Simulation summary

- ionizing collision of an electron with a free CoH2F molecule producing CoH2 + F⁺ + 2e: r2SCAN-D4//ωB97X-D3(BJ) (remark: not checked against measurements; a ground state's spin is unsure; a species has a lower, rearranged form) thermochemical threshold energy at 0 K 21.29 eV
- β-Si3N4 (P63/m, No. 176), Fe-for-Si substitution, charge -1, 5 unpaired electrons, no free-carrier scattering, averaged over directions: HSE06 (partly with r2SCAN force constants) + T-matrix and Boltzmann transport (remark: the same calculation in r2SCAN missed its lab check on dopants that give free carriers; the defect's scattering is probably a little low; leaves out scattering by the defect's spin or reorientation; this method makes the pure crystal's conductivity far too high) lattice thermal conductivity at 300 K (1e17 defects/cm³) 204 W/(m K), lattice thermal conductivity at 300 K (1e18 defects/cm³) 200 W/(m K), lattice thermal conductivity at 300 K (1e19 defects/cm³) 170 W/(m K), lattice thermal conductivity at 300 K (1e20 defects/cm³) 94.7 W/(m K), lattice thermal conductivity at 300 K (1e21 defects/cm³) 39.0 W/(m K)
- Si, complex formed by substitutional Zn and substitutional In, charge -1, atom: Zn with 3 Si at 2.32 Å and 1 In at 2.85 Å, part of the defect: r2SCAN ΔSCF (remark: such values missed their lab check, which had only other elements; one k-point can split like atoms by about 0.3 eV) core-level Zn 2p binding-energy shift (relative to Zn on Si's site at charge -2) 1.04 eV, initial-state part of the Zn 2p shift (relative to Zn on Si's site at charge -2) 0.85 eV, final-state (screening) part of the Zn 2p shift (relative to Zn on Si's site at charge -2) 0.19 eV
- oxygen vacancy occupied by one hydrogen atom in amorphous InGaZnO4 (quench rate 270 K/ps): HISS (remark: a learned potential made the glass; not checked against measurements; in r2SCAN it would probably ionise first at some sites) standard deviation over sites of the lowest single-hop barrier (charge +1, from H on metal to a hydroxyl) 0.33 eV, standard deviation over sites of the lowest single-hop barrier (charge +1, H moves among the metals) 0.59 eV